First-principles data

The Ti–Li complex (Ti_Al–Li_Al) in aluminum nitride was studied in HSE06 hybrid DFT, where its M_tot (q = 0) equals 1 Bohr magnetons, its M_tot (q = -1) equals 0 Bohr magnetons and its M_tot (q = -2) equals 1 Bohr magnetons.

Within r2SCAN with HSE06 band edges, interstitial H in LaZnPO [P4/nmm] (in the growth that favours it most) is found to have a defect formation enthalpy with the Fermi energy at midgap of 1.36 eV.

Within r2SCAN meta-GGA, the (010) surface of Tb2CuGe4O12 [P-1] (ending in O over Ge, O and O) (remark: 4f moments left out) is found to have a sphere-integrated magnetisation of the outermost copper atoms of 0.69 Bohr magnetons.

The (010) surface of MgZn2Se3 [Cc] (ending in MgZnSe2 over Zn2Se2) was studied in r2SCAN meta-GGA, where its azimuthally averaged tensile surface stress equals 0.2 N/m.